Relaxed structures from a DFT study of interstitial Ag in ScAl7N8 (Cm)

They can include metastable forms and reference structures, such as a clean host or a free molecule. Learned potentials proposed many of the starting structures, and made any amorphous part.

A periodic cell (AgAl28N32Sc4, charge +1), relaxed in r2SCAN:
65
Lattice="-5.0116 6.3218 5.4805 5.0116 6.3218 -5.4805 -5.0257 6.3218 -5.484" pbc="T T T"
Al -0.016 11.075 -8.167
N -0.598 9.482 -7.383
Al -2.483 9.482 -7.272
Al -2.419 12.677 -7.275
N -0.51 12.663 -7.285
Al 0.087 6.381 -5.457
N 1.989 6.379 -5.479
Sc 0.038 9.483 -5.45
N 2.105 9.482 -5.471
N -2.879 12.677 -5.458
Al -4.967 9.483 -5.443
N -3.018 9.484 -5.435
Sc -4.979 12.726 -5.445
Sc -4.977 18.882 -5.443
Al -2.436 7.884 -4.553
Al -2.437 11.084 -4.552
Ag -4.059 15.816 -4.554
N -0.564 7.821 -4.477
Al 2.592 7.925 -4.538
N -5.569 7.957 -4.532
N -5.57 11.009 -4.531
N -0.565 11.145 -4.478
Al -2.192 14.121 -4.505
N -5.803 14.296 -4.429
N -5.807 17.312 -4.43
Al -4.949 7.878 -2.783
N -3.073 7.854 -2.769
Al -4.949 11.086 -2.782
N -3.072 11.111 -2.767
N -3.039 4.732 -2.742
Al 0.038 7.904 -2.714
N 1.97 7.916 -2.709
Al 0.039 11.063 -2.715
Al -5.024 14.212 -2.688
N -3.04 14.236 -2.742
Al 0.079 4.774 -2.626
N 1.955 4.769 -2.612
N -5.467 9.482 -2.051
Al -2.616 9.482 -2.001
N -0.6 6.349 -1.885
Al -7.357 9.484 -1.892
N -0.672 9.484 -1.886
N -0.598 12.617 -1.884
Al -2.406 3.162 -1.806
N -0.503 3.16 -1.804
Al -2.478 6.32 -1.826
Al -7.428 12.611 -1.794
N -5.519 12.624 -1.805
Al -2.477 12.647 -1.828
Al -1.052 9.48 -0.072
Al -4.925 6.263 0.024
N -3.023 6.265 0.004
N -7.262 9.481 -0.019
Sc -5.097 9.482 -0.023
N -2.917 9.484 -0.032
N -7.888 12.612 0.024
Al -2.421 4.717 0.942
Al -2.68 7.811 1.03
Al -7.2 11.167 0.975
Al -2.684 11.157 1.031
N -5.34 7.742 1.053
N -5.337 11.223 1.054
N -3.041 4.73 2.771
Al -4.932 7.868 2.852
N -3.056 7.874 2.866

A periodic cell (AgAl28N32Sc4, charge +3), relaxed in r2SCAN with forces of up to 0.17 eV/Å left:
65
Lattice="-5.0116 6.3218 5.4805 5.0116 6.3218 -5.4805 -5.0257 6.3218 -5.484" pbc="T T T"
Al -0.957 11.1 -8.166
N -0.703 9.429 -7.432
N -0.623 12.669 -7.267
Al -2.623 9.352 -7.241
Al -2.551 12.787 -7.205
Al 0.081 6.405 -5.514
N 1.957 6.409 -5.524
Sc 0.018 9.485 -5.504
N 2.091 9.477 -5.503
Al 0.047 12.565 -5.465
N -3.054 9.446 -5.425
Al -4.989 9.455 -5.414
N -3.002 12.666 -5.425
Sc -4.98 18.891 -5.446
Al -2.459 7.855 -4.559
Al -2.491 11.064 -4.553
N -0.591 7.814 -4.518
N -5.609 7.941 -4.519
Al 2.556 7.919 -4.55
N -5.603 10.979 -4.519
N -0.611 11.118 -4.51
Al -2.313 14.123 -4.492
N -5.648 14.408 -4.469
Ag -4.118 16.134 -3.954
N -2.695 4.644 -2.844
N -3.127 7.825 -2.778
Al -5.019 7.855 -2.774
Al -0.009 7.89 -2.761
Al -4.993 11.039 -2.768
N -3.109 11.063 -2.756
N 1.895 7.922 -2.724
Al 0.005 11.044 -2.748
Al -5.028 14.145 -2.675
N -3.06 14.217 -2.72
Al 0.095 4.725 -2.645
N 2.052 4.761 -2.618
Al -2.604 9.439 -2.015
N -5.602 9.45 -2.008
Al -2.525 6.298 -1.865
N -0.618 6.292 -1.944
Al -7.498 9.487 -1.869
N -0.67 9.459 -1.907
N -0.615 12.585 -1.891
Al -2.306 3.083 -1.779
N -0.41 3.106 -1.801
Al -7.462 12.569 -1.829
N -5.56 12.591 -1.834
Al -2.486 12.61 -1.837
N -2.918 9.416 -0.067
Al -0.997 9.525 -0.108
N -3.011 6.266 -0.015
Sc -0.043 6.363 0.022
Sc -5.083 9.378 -0.048
N -7.873 12.583 0.001
N -7.487 9.481 0.058
Al -2.453 4.687 0.941
Al -2.9 11.133 0.907
Al -7.062 11.17 0.876
N -5.46 7.706 1.03
Al -2.624 7.82 0.99
N -0.925 11.037 0.964
N -5.165 11.165 0.98
N -3.093 4.715 2.747
Al -4.953 7.799 2.799
N -3.074 7.81 2.791

A periodic cell (AgAl28N32Sc4, charge -1), relaxed in r2SCAN with forces of up to 0.40 eV/Å left:
65
Lattice="-5.0116 6.3218 5.4805 5.0116 6.3218 -5.4805 -5.0257 6.3218 -5.484" pbc="T T T"
Al 0.087 11.095 -8.309
N -0.359 9.46 -7.598
Al -2.199 9.538 -7.496
Al 2.442 9.482 -7.446
Al -2.4 12.624 -7.289
N -0.487 12.597 -7.261
Ag -4.007 8.92 -5.958
N -2.109 9.623 -5.567
N 2.123 9.439 -5.489
Sc -0.059 9.497 -5.523
Sc -4.987 12.48 -5.477
N -2.888 12.59 -5.462
Al -4.959 15.797 -5.465
Sc -4.967 6.511 -5.445
N -3.009 15.78 -5.443
N -5.545 14.238 -4.588
Al -2.429 14.181 -4.559
N -5.56 17.316 -4.569
Al -2.303 7.879 -4.547
Al -2.215 11.125 -4.519
N -0.352 7.747 -4.449
Al 2.145 7.715 -4.409
N -5.818 10.955 -4.414
N -0.313 11.223 -4.407
N -6.082 7.721 -4.211
Al 0.039 4.748 -2.774
N -3.068 4.784 -2.784
N 2.002 4.757 -2.772
N -3.045 7.901 -2.756
Al -4.979 11.002 -2.764
N -3.047 11.023 -2.793
Al -4.914 14.165 -2.835
N -3.051 14.163 -2.778
Al -5.009 7.884 -2.727
Al 0.004 7.869 -2.625
Al 0.074 11.091 -2.623
N 1.845 7.868 -2.539
N -0.715 3.222 -2.033
Al -2.487 6.31 -1.856
N -0.62 6.279 -1.912
N -5.604 9.46 -1.916
Al -2.434 9.473 -1.851
N -5.507 12.627 -1.885
N -0.63 12.64 -1.891
Al -7.5 9.461 -1.803
N -0.54 9.486 -1.814
Al -7.405 12.648 -1.831
Al -2.5 12.612 -1.849
N -3.124 12.54 -0.06
Al -4.92 6.355 0.029
N -3.017 6.355 -0.021
Sc -4.968 9.459 0.018
N -2.902 9.466 -0.023
N -7.796 12.613 -0.007
Al -5.018 12.575 -0.039
Al -1.013 2.975 0.255
Al -2.397 7.904 0.891
Al -7.432 11.053 0.921
Al -2.409 11.057 0.877
Al -2.666 4.811 1.014
N -5.568 7.797 0.99
N -5.566 11.126 0.954
N -2.986 7.908 2.711
Al -4.996 7.9 2.784
N -3.064 4.746 2.857

A periodic cell (AgAl28N32Sc4, charge -3), relaxed in r2SCAN with forces of up to 0.26 eV/Å left:
65
Lattice="-5.0116 6.3218 5.4805 5.0116 6.3218 -5.4805 -5.0257 6.3218 -5.484" pbc="T T T"
Al -0.038 10.997 -8.09
N -0.651 9.398 -7.391
Al -2.511 9.448 -7.341
Al -2.465 12.613 -7.334
N -0.589 12.613 -7.285
Al -2.511 15.779 -7.34
N -3.13 9.535 -5.553
N -3.129 15.692 -5.553
Sc 0.057 9.114 -5.475
N 2.222 9.467 -5.491
N -2.902 12.613 -5.501
Sc -4.972 12.613 -5.442
Al -1.115 6.293 -4.781
Al 2.59 7.849 -4.633
Al -2.373 11.009 -4.633
N -0.498 11.041 -4.621
Al -2.373 14.217 -4.634
N -5.571 10.926 -4.538
N -5.57 14.3 -4.537
N -5.324 8 -4.435
Al -2.938 8.036 -4.419
N -5.321 17.227 -4.436
N -1.122 8.036 -4.163
Al 0.095 11.001 -2.864
N 1.969 4.722 -2.768
N 1.968 7.861 -2.769
Al -4.938 11.02 -2.77
N -2.981 11.002 -2.82
Al -4.938 14.205 -2.769
N -2.981 14.223 -2.821
Al 0.018 4.708 -2.729
Al 0.018 7.876 -2.726
Al -5.048 7.907 -2.608
N -3.206 4.7 -2.528
N -3.205 7.879 -2.529
N -5.664 12.612 -2.28
N -0.4 12.613 -2.178
Al -2.246 12.613 -2.039
N -0.604 6.292 -1.913
N -5.662 9.505 -1.909
Al -7.464 12.613 -1.935
Al -2.393 3.132 -1.836
N -0.488 3.087 -1.835
Al -2.524 6.29 -1.777
Al -2.392 9.447 -1.837
N -0.488 9.497 -1.834
Ag -4.203 12.617 -0.367
N -2.084 12.615 -0.166
Sc -0.07 12.613 -0.095
Al -0.002 3.159 -0.022
Al -4.948 6.291 0.016
N -2.79 9.435 -0.012
Al -0.003 9.424 -0.02
Sc -4.955 9.791 0.006
N -7.908 12.614 0.006
N -2.997 6.291 0.06
Al -2.431 11.056 0.845
Al -2.413 4.689 0.929
N -5.509 7.862 0.859
Al -2.412 7.893 0.929
Al -7.95 10.87 1.062
N -6.134 10.871 1.316
Al -4.916 7.904 2.616
N -3.052 4.683 2.712
N -3.051 7.9 2.712

A periodic cell (AgAl28N32Sc4, charge -3, atomic moments summing to 1 μB), relaxed in r2SCAN with forces of up to 0.44 eV/Å left:
65
Lattice="-5.0116 6.3218 5.4805 5.0116 6.3218 -5.4805 -5.0257 6.3218 -5.484" pbc="T T T"
Al -0.019 11.016 -8.079
N -0.658 9.43 -7.394
Al -2.509 9.445 -7.345
Al -2.493 12.613 -7.294
N -0.601 12.613 -7.269
Al -2.508 15.781 -7.346
Sc 0.047 9.087 -5.476
Al -4.972 9.419 -5.527
N 2.165 9.403 -5.469
N -3.087 9.488 -5.548
N -2.96 12.613 -5.474
N -3.087 15.738 -5.549
Al -4.971 15.807 -5.525
Sc -5.072 12.613 -5.209
Al -1.061 6.291 -4.881
N -0.51 11.025 -4.65
Al 2.7 7.858 -4.562
N -5.577 10.772 -4.558
Al -2.39 11.007 -4.647
Al -2.39 14.219 -4.648
N -5.577 14.454 -4.558
N -5.333 7.953 -4.431
Al -2.868 8.009 -4.401
N -5.333 17.274 -4.431
N -1.051 7.965 -4.129
Al 0.061 10.993 -2.881
N 1.957 4.733 -2.758
N 1.957 7.851 -2.758
Al -4.951 11.004 -2.764
N -2.972 10.977 -2.844
N -5.822 12.613 -2.788
Al -4.952 14.223 -2.764
N -2.973 14.25 -2.845
Al 0.011 4.726 -2.642
Al -5.03 7.889 -2.598
Al 0.011 7.856 -2.643
N -3.181 4.707 -2.524
N -3.18 7.875 -2.523
N -0.446 12.613 -2.2
Al -2.292 12.614 -2.053
Al -7.477 12.613 -2.034
N -5.668 9.474 -1.914
Al -2.408 3.116 -1.815
N -0.504 3.069 -1.825
N -0.578 6.292 -1.783
Al -2.407 9.467 -1.814
N -0.503 9.514 -1.824
Al -2.485 6.291 -1.745
Ag -4.199 12.613 -0.487
N -2.124 12.613 -0.117
Sc -0.059 12.613 -0.126
Al -4.938 6.29 0.018
N -2.847 9.502 0.011
Sc -4.964 9.817 0.005
N -7.884 12.613 -0.031
N -2.982 6.292 0.083
N -5.522 7.879 0.829
Al -2.312 11.047 0.919
Al -2.398 4.658 0.954
Al -2.398 7.925 0.955
Al -7.879 10.895 1.079
N -6.063 10.939 1.352
Al -4.951 7.911 2.599
N -3.099 4.651 2.71
N -3.099 7.932 2.711

A periodic cell (AgAl28N32Sc4, charge -2, atomic moments summing to 0.5 μB), relaxed in r2SCAN with forces of up to 0.26 eV/Å left:
65
Lattice="-5.0116 6.3218 5.4805 5.0116 6.3218 -5.4805 -5.0257 6.3218 -5.484" pbc="T T T"
Al 0.107 11.065 -8.344
N -0.396 9.457 -7.654
Al -2.233 9.456 -7.524
Al -2.391 12.601 -7.303
N -0.483 12.552 -7.297
Al -2.503 15.778 -7.25
Ag -4.209 9.456 -5.96
N -2.101 9.456 -5.625
Sc -0.037 9.457 -5.581
N -2.834 6.333 -5.477
Sc -4.965 6.611 -5.473
N 2.17 9.457 -5.464
Sc -4.964 12.301 -5.473
N -2.834 12.58 -5.479
Al -4.939 15.779 -5.468
N -2.988 15.779 -5.42
Al -2.313 7.894 -4.591
Al -2.313 11.02 -4.592
N -5.505 14.205 -4.625
Al -2.42 14.155 -4.561
N -5.504 17.352 -4.624
Al 2.17 7.721 -4.406
N -0.312 7.763 -4.429
N -0.312 11.15 -4.43
N -6.054 7.734 -4.141
N -6.054 11.179 -4.141
Al -4.904 14.171 -2.864
N -3.042 4.746 -2.77
Al 0.085 4.75 -2.814
N 2.046 4.744 -2.816
N -3.045 7.892 -2.781
N -3.045 11.022 -2.781
N -3.041 14.168 -2.771
Al -4.986 7.86 -2.664
Al -4.986 11.053 -2.664
Al 0.007 7.848 -2.604
Al 0.007 11.065 -2.605
N 1.852 7.861 -2.531
N -0.621 3.134 -2.385
Al -2.404 3.135 -1.955
N -0.621 6.249 -1.914
Al -2.481 6.29 -1.866
N -5.596 9.457 -1.875
Al -2.482 12.624 -1.866
N -0.621 12.663 -1.914
Al -2.449 9.457 -1.845
N -0.565 9.457 -1.802
Al -7.403 12.633 -1.822
N -5.494 12.683 -1.816
N -3.074 6.36 -0.061
N -3.073 12.554 -0.06
Al -4.966 6.297 -0.024
N -2.896 9.457 -0.016
Al -4.966 12.616 -0.024
Sc -4.975 9.457 0.09
Al -1.046 3.136 0.702
N -5.567 7.721 0.913
Al -2.356 7.861 0.854
Al -7.431 11.08 0.922
Al -2.354 11.053 0.854
N -5.567 11.192 0.913
Al -2.841 4.872 1.074
Al -4.928 7.84 2.666
N -2.967 7.846 2.664
N -3.16 4.73 2.949

A periodic cell (AgAl28N32Sc4, atomic moments summing to 0.7 μB), relaxed in r2SCAN with forces of up to 0.16 eV/Å left:
65
Lattice="-5.0116 6.3218 5.4805 5.0116 6.3218 -5.4805 -5.0257 6.3218 -5.484" pbc="T T T"
Al 0.085 11.093 -8.293
N -0.375 9.468 -7.557
Al -2.214 9.524 -7.471
Al 2.398 9.476 -7.443
Al -2.405 12.612 -7.287
N -0.498 12.618 -7.297
Ag -4.01 8.817 -6.007
N -2.834 6.312 -5.473
Sc -5.007 6.419 -5.468
N -2.18 9.549 -5.481
Sc -0.076 9.48 -5.499
N 2.101 9.466 -5.488
Sc -4.981 12.52 -5.471
N -2.886 12.587 -5.466
Al -4.963 15.79 -5.466
N -3.015 15.783 -5.451
Al -2.44 14.184 -4.561
N -5.555 14.254 -4.565
Al -2.242 7.84 -4.504
Al -2.241 11.117 -4.506
N -5.576 17.297 -4.546
N -0.341 7.726 -4.442
Al 2.258 7.757 -4.44
N -5.814 10.995 -4.426
N -0.336 11.222 -4.433
N -5.928 7.873 -4.337
N -3.066 4.779 -2.782
N -3.049 7.903 -2.77
Al -4.985 11.01 -2.763
N -3.057 11.022 -2.783
Al -4.93 14.167 -2.813
N -3.062 14.164 -2.776
Al 0.033 4.738 -2.744
N 1.99 4.734 -2.748
Al -4.998 7.905 -2.742
Al 0.05 7.856 -2.637
N 1.907 7.859 -2.59
Al 0.069 11.074 -2.647
N -0.721 3.196 -1.93
Al -2.488 6.317 -1.854
N -0.613 6.283 -1.906
N -5.608 9.467 -1.925
Al -2.429 9.469 -1.854
N -5.501 12.623 -1.853
Al -2.505 12.607 -1.855
N -0.639 12.62 -1.916
Al -7.494 9.464 -1.81
N -0.526 9.468 -1.822
Al -7.403 12.642 -1.818
Al -4.939 6.364 0.008
N -3.035 6.369 -0.026
Sc -4.973 9.459 0.005
N -2.907 9.466 -0.028
Al -4.967 12.566 -0.013
N -3.066 12.555 -0.034
Al -1.03 3.118 0.13
Al -2.407 7.908 0.893
Al -2.424 11.031 0.898
Al -7.437 11.056 0.92
Al -2.683 4.84 1.019
N -5.58 7.806 0.988
N -5.565 11.118 0.977
N -2.99 7.899 2.717
Al -5.006 7.869 2.761
N -3.069 4.75 2.856

A periodic cell (AgAl28N32Sc4, charge +2, atomic moments summing to 0.8 μB), relaxed in r2SCAN with forces of up to 0.15 eV/Å left:
65
Lattice="-5.0116 6.3218 5.4805 5.0116 6.3218 -5.4805 -5.0257 6.3218 -5.484" pbc="T T T"
Al -0.943 11.069 -8.164
N -0.735 9.42 -7.402
N -0.626 12.658 -7.279
Al -2.632 9.349 -7.227
Al -2.551 12.781 -7.214
Al 0.081 6.412 -5.521
N 1.957 6.404 -5.526
Sc 0.018 9.477 -5.505
N 2.093 9.468 -5.501
Al 0.037 12.554 -5.472
Sc -4.98 18.863 -5.45
Al -4.997 9.446 -5.412
N -3.071 9.451 -5.41
Sc -5.059 12.683 -5.438
N -2.985 12.673 -5.425
Al -2.458 7.861 -4.55
Al 2.561 7.911 -4.551
Al -2.485 11.066 -4.55
N -0.588 7.814 -4.505
N -5.604 7.917 -4.532
N -5.614 10.968 -4.523
N -0.61 11.108 -4.502
Al -2.308 14.149 -4.505
N -5.755 14.324 -4.459
Ag -4.092 16.23 -4.107
N -2.619 4.691 -2.795
Al -5.004 7.844 -2.785
N -3.115 7.823 -2.772
Al -4.987 11.043 -2.777
N -3.107 11.075 -2.761
Al 0.004 7.905 -2.745
N 1.909 7.932 -2.726
Al 0.001 11.039 -2.736
Al -5.045 14.188 -2.714
N -3.075 14.24 -2.74
Al 0.085 4.738 -2.635
N 2.045 4.758 -2.613
N -5.558 9.445 -2.042
Al -2.619 9.448 -2.001
N -0.581 6.32 -1.919
Al -7.45 9.489 -1.869
N -0.68 9.462 -1.887
N -0.626 12.585 -1.889
Al -2.325 3.099 -1.791
N -0.42 3.108 -1.801
Al -2.488 6.315 -1.839
Al -7.452 12.575 -1.825
N -5.549 12.605 -1.843
Al -2.499 12.628 -1.848
Sc -5.123 9.38 -0.059
N -2.939 9.41 -0.065
Al -1.013 9.468 -0.075
N -3.048 6.245 -0.018
N -7.415 9.488 0.031
N -7.863 12.59 0.007
Al -2.461 4.688 0.938
Al -2.914 11.119 0.908
Al -7.05 11.174 0.889
N -5.451 7.696 1.033
Al -2.647 7.789 0.996
N -0.94 11.014 0.967
N -5.156 11.177 0.986
N -3.089 4.713 2.754
Al -4.963 7.799 2.804
N -3.097 7.805 2.81

A periodic cell (AgAl28N32Sc4, charge +5), relaxed in r2SCAN with forces of up to 0.15 eV/Å left:
65
Lattice="-5.0116 6.3218 5.4805 5.0116 6.3218 -5.4805 -5.0257 6.3218 -5.484" pbc="T T T"
Al -0.085 11.195 -8.142
N -0.656 9.506 -7.477
Al -2.562 15.776 -7.353
Al -2.635 9.585 -7.263
Al -2.462 12.707 -7.291
N -0.553 12.71 -7.277
N 2.001 6.35 -5.482
Al 0.049 6.373 -5.458
Sc 0.022 9.454 -5.5
N 2.09 9.473 -5.488
Sc -4.967 12.665 -5.47
N -2.873 12.68 -5.465
N -3.018 6.291 -5.427
Al -4.962 9.495 -5.403
N -3.017 9.495 -5.441
N -2.597 15.77 -5.39
Al -2.486 7.882 -4.555
Al -2.456 11.09 -4.552
Al -2.073 14.094 -4.593
N -0.61 7.819 -4.513
Al 2.548 7.935 -4.525
N -5.608 7.991 -4.494
N -5.601 10.999 -4.504
N -0.584 11.134 -4.532
N -5.728 14.313 -4.497
N -5.65 17.236 -4.459
Ag -4.14 15.572 -3.778
N -3.095 4.644 -2.754
N -3.124 7.883 -2.754
Al -0.003 7.89 -2.758
Al -5.031 11.087 -2.758
N -3.134 11.093 -2.763
Al -0.013 11.06 -2.779
N -2.675 14.291 -2.809
Al 0.071 4.809 -2.693
N 1.952 4.815 -2.687
Al -5.015 7.925 -2.746
N 1.902 7.894 -2.726
Al -5.968 14.127 -2.668
N -5.673 9.501 -1.959
Al -2.562 9.493 -2.018
N -0.636 12.666 -1.967
N -0.635 6.334 -1.916
N -0.644 9.487 -1.913
N -0.375 3.187 -1.793
Al -2.49 6.358 -1.841
N -5.633 12.585 -1.77
Al -2.548 12.621 -1.844
Al -2.259 3.187 -1.729
Al -7.563 12.463 -1.717
N -2.86 9.509 -0.053
Al -0.928 9.471 -0.118
Sc -5.001 9.579 -0.055
Al -4.926 6.231 -0.016
N -3.003 6.244 -0.03
Sc -0.057 12.627 0.011
Al -2.449 4.695 0.95
Al -2.929 7.842 0.906
N -5.172 7.805 0.972
Al -2.59 11.137 1.002
Al -7.327 11.162 0.956
N -5.481 11.21 1.018
N -3.13 4.71 2.757
Al -4.912 7.9 2.824
N -2.92 7.852 2.827

A periodic cell (AgAl28N32Sc4, charge +4, atomic moments summing to 0.8 μB), relaxed in r2SCAN with forces of up to 0.17 eV/Å left:
65
Lattice="-5.0116 6.3218 5.4805 5.0116 6.3218 -5.4805 -5.0257 6.3218 -5.484" pbc="T T T"
Al -0.069 11.149 -8.126
N -0.711 9.524 -7.413
Al -2.504 15.783 -7.368
Al -2.456 12.706 -7.301
N -0.549 12.699 -7.291
Al -2.63 9.595 -7.23
N 2.003 6.35 -5.484
Al 0.05 6.376 -5.46
Sc 0.019 9.46 -5.49
N 2.093 9.471 -5.489
Sc -4.971 12.679 -5.46
N -2.868 12.686 -5.472
N -3.008 6.287 -5.428
Al -4.977 9.492 -5.4
N -3.049 9.5 -5.416
N -2.505 15.784 -5.439
Al -2.488 7.884 -4.552
Al -2.458 11.093 -4.551
Al -2.066 14.103 -4.602
N -0.61 7.819 -4.508
Al 2.556 7.932 -4.53
N -5.606 7.971 -4.507
N -5.604 11.007 -4.512
N -0.587 11.141 -4.521
N -5.815 14.281 -4.497
N -5.645 17.203 -4.452
Ag -4.129 15.528 -3.836
Al -4.999 7.917 -2.76
N -3.115 7.878 -2.754
Al 0.002 7.896 -2.751
Al -5.019 11.093 -2.768
N -3.127 11.11 -2.768
Al -0.01 11.059 -2.767
N -2.69 14.294 -2.825
N -3.086 4.673 -2.741
Al 0.064 4.814 -2.688
N 1.941 4.815 -2.683
N 1.91 7.903 -2.73
Al -5.964 14.169 -2.655
N -5.62 9.502 -1.992
Al -2.583 9.498 -2.017
N -0.624 12.662 -1.952
N -0.628 6.345 -1.905
N -0.657 9.488 -1.908
N -0.395 3.19 -1.794
Al -2.489 6.343 -1.844
N -5.631 12.597 -1.779
Al -2.533 12.631 -1.849
Al -2.283 3.198 -1.745
Al -7.559 12.473 -1.723
Al -0.957 9.449 -0.112
N -2.883 9.515 -0.055
Sc -5.034 9.573 -0.059
Al -4.926 6.231 -0.021
N -3.02 6.238 -0.034
Sc -0.047 12.601 0.019
Al -2.449 4.702 0.942
Al -2.914 7.835 0.913
N -5.168 7.798 0.981
Al -2.605 11.127 1.003
Al -7.323 11.155 0.962
N -5.468 11.22 1.022
N -3.122 4.71 2.753
Al -4.911 7.9 2.835
N -2.937 7.86 2.845

A periodic cell (AgAl28N32Sc4, charge +3), relaxed in r2SCAN with forces of up to 0.17 eV/Å left:
65
Lattice="-5.0116 6.3218 5.4805 5.0116 6.3218 -5.4805 -5.0257 6.3218 -5.484" pbc="T T T"
Al -0.001 11.083 -8.239
N -0.627 9.513 -7.452
Al -2.501 9.565 -7.467
N -0.543 12.647 -7.298
Al -2.442 12.671 -7.345
N -3.229 9.922 -5.787
Sc -4.967 6.394 -5.499
Sc -0.009 9.516 -5.51
N 2.079 9.529 -5.505
N -3 12.722 -5.545
N -3.105 15.721 -5.536
N -2.874 6.269 -5.402
Al 2.569 7.964 -4.574
Al -2.472 11.227 -4.577
Al -2.483 14.222 -4.559
N -0.486 7.804 -4.485
N -5.528 8.108 -4.499
N -5.666 11.073 -4.515
N -0.611 11.171 -4.497
N -5.645 14.327 -4.529
N -5.56 17.345 -4.535
Ag -2.95 8.508 -4.437
Al -1.644 6.526 -3.849
Al 0.056 4.747 -2.763
N -3.085 4.775 -2.767
N 1.931 4.834 -2.829
N 1.997 7.929 -2.755
N -3.085 11.038 -2.774
Al -5.003 11.079 -2.775
Al -4.997 14.265 -2.782
N -3.095 14.253 -2.765
Al -5.05 7.936 -2.668
Al 0.136 8.011 -2.705
Al 0.026 11.119 -2.73
N -3.116 7.831 -2.503
N -0.751 6.374 -2.094
Al -2.477 3.166 -1.871
N -0.59 3.204 -1.911
Al -7.51 9.516 -1.859
N -5.632 9.531 -1.918
N -5.525 12.678 -1.865
Al -2.479 12.674 -1.897
N -0.609 12.682 -1.941
Al -2.432 9.514 -1.781
N -0.535 9.519 -1.837
Al -7.431 12.681 -1.805
Al -2.66 6.249 -1.63
Al -0.143 3.312 -0.083
Sc -0.047 6.374 -0.075
Al -4.853 12.676 -0.125
Al -5.037 6.354 0.048
N -2.954 9.525 0.022
Al -0.024 9.49 0
Sc -5.024 9.552 0.015
N -2.969 12.687 -0.044
N -3.104 6.331 0.124
Al -7.663 10.88 0.862
Al -2.413 11.11 0.885
Al -2.507 4.762 1.003
N -5.618 7.864 0.966
Al -2.495 7.939 0.974
N -5.708 11.283 0.979
Al -4.99 7.915 2.728
N -3.082 4.784 2.8
N -3.084 7.923 2.787

A periodic cell (AgAl28N32Sc4, charge +1), relaxed in r2SCAN with forces of up to 0.17 eV/Å left:
65
Lattice="-5.0116 6.3218 5.4805 5.0116 6.3218 -5.4805 -5.0257 6.3218 -5.484" pbc="T T T"
Al 0.057 11.005 -8.135
N -0.632 9.439 -7.389
Al -2.513 9.475 -7.327
Al -2.453 12.623 -7.334
N -0.543 12.617 -7.31
Al -2.525 15.765 -7.345
Sc 0.021 9.391 -5.469
N 2.114 9.419 -5.48
Al -4.987 9.521 -5.503
N -3.084 9.537 -5.509
N -2.949 12.622 -5.511
Al -4.958 15.725 -5.48
N -3.045 15.722 -5.503
N 2.753 6.329 -5.448
Al -1.092 6.401 -5.39
Al -2.454 11.071 -4.581
Al -2.472 14.164 -4.564
Al 2.732 7.938 -4.511
N -5.401 8.054 -4.453
N -5.623 10.97 -4.524
N -0.576 11.096 -4.542
N -5.602 14.277 -4.502
N -0.827 7.886 -4.417
Al -2.736 8.033 -4.448
N -5.382 17.195 -4.444
N 1.957 4.736 -2.763
Al 0.024 4.752 -2.768
Al 0.011 7.862 -2.755
N 1.942 7.862 -2.778
Al -5.035 11.015 -2.781
Al 0.057 11.004 -2.794
Al -4.979 7.906 -2.663
N -3.053 11.055 -2.744
Al -5.003 14.21 -2.737
N -3.061 14.195 -2.735
N -3.078 4.692 -2.648
N -3.108 7.918 -2.622
N -0.613 6.302 -1.957
Al -7.653 12.616 -1.966
N -0.416 12.619 -2.044
Al -2.265 12.664 -1.951
N -0.513 3.141 -1.859
N -5.659 9.473 -1.921
N -5.721 12.634 -1.872
Al -2.418 3.118 -1.82
Al -2.494 6.304 -1.826
Al -2.417 9.481 -1.805
N -0.51 9.461 -1.822
Ag -4.092 11.903 -0.468
Al -4.98 6.28 0.013
N -3.032 6.302 0.016
Sc 0.011 6.303 -0.022
Sc -5.062 9.447 0.021
N -2.923 9.506 0.019
N -7.956 12.641 -0.007
Sc -0.1 12.625 -0.004
Al -2.465 4.698 0.907
Al -2.449 7.9 0.916
N -5.609 7.766 0.963
Al -7.7 10.939 1
Al -2.225 10.973 1.016
N -5.785 11.114 1.007
N -3.078 4.677 2.702
Al -4.938 7.907 2.691
N -3.067 7.92 2.706

A periodic cell (AgAl28N32Sc4, charge -1), relaxed in r2SCAN with forces of up to 0.26 eV/Å left:
65
Lattice="-5.0116 6.3218 5.4805 5.0116 6.3218 -5.4805 -5.0257 6.3218 -5.484" pbc="T T T"
Al 0.091 11.104 -8.355
N -0.426 9.51 -7.647
Al -2.261 9.449 -7.535
N -0.521 12.626 -7.389
Al -2.423 12.631 -7.341
Ag -4.227 9.825 -6.051
N -2.191 9.403 -5.613
Sc -0.076 9.471 -5.59
N -2.918 6.401 -5.505
N 2.16 9.542 -5.482
Sc -5.008 12.409 -5.471
N -2.867 12.621 -5.519
Al -4.961 15.811 -5.503
N -3.015 15.82 -5.467
Al -2.255 7.871 -4.564
Al -2.372 11.041 -4.609
Al -2.456 14.202 -4.594
N -5.546 14.277 -4.626
N -5.549 17.373 -4.635
Al 2.315 7.815 -4.486
N -0.359 11.193 -4.487
N -0.347 7.786 -4.443
N -5.861 7.952 -4.353
N -6.151 11.378 -4.097
Al -4.927 14.222 -2.867
N -3.052 4.788 -2.804
Al 0.033 4.778 -2.841
N 2.002 4.756 -2.819
N -3.058 7.938 -2.817
N -3.056 11.073 -2.788
N -3.064 14.214 -2.797
Al -4.98 7.931 -2.74
Al -4.999 11.134 -2.684
Al -0.038 11.088 -2.651
Al 0.043 7.884 -2.649
N 1.914 7.899 -2.639
N -0.619 3.127 -2.337
Al -2.431 3.177 -1.974
N -0.633 12.701 -1.959
Al -2.495 6.338 -1.894
N -0.623 6.303 -1.941
N -5.615 9.515 -1.945
Al -2.463 9.492 -1.871
Al -7.414 12.662 -1.86
Al -2.494 12.674 -1.895
Al -7.525 9.504 -1.819
N -0.575 9.478 -1.834
N -5.498 12.744 -1.792
Al -5.022 6.35 -0.098
N -3.13 6.422 -0.112
N -3.031 12.618 -0.06
Sc 0.014 0.185 -0.031
Sc -5.012 9.495 0.024
N -2.933 9.499 -0.046
Al -4.932 12.659 -0.018
Al -1.039 3.394 0.636
Al -2.399 7.901 0.827
Al -2.405 11.067 0.85
N -5.609 7.77 0.86
Al -7.463 11.121 0.88
N -5.597 11.226 0.885
Al -2.935 4.959 1.062
Al -4.954 7.859 2.592
N -3.005 7.869 2.642
N -3.215 4.767 2.94
